Computed values

| Formula | Space group | System | Functional | Unit-cell parameter a [Å] | c lattice constant [Å] | ρ_calc [g/cm³] | Mean nearest-neighbour distance [Å] | Shortest Ge–neighbor distance in the first coordination shell [Å] | Longest Ge–neighbour distance in the first coordination sphere [Å] |
|---|---|---|---|---|---|---|---|---|---|
| Nb4Ni4SiGe3 | I4mm | +1.5% uniaxial strain along [110] | r²SCAN | 5.120 | 12.94 | 8.351 | 2.436 | 2.354 | 2.700 |